Within LDA, a (100) slab of MoGeSi [Pmn2₁, no. 31] (5.1 Å film) (remark: doubtful: it includes the strain energy of another functional's geometry) is found to have a surface energy of 2.36 J/m2.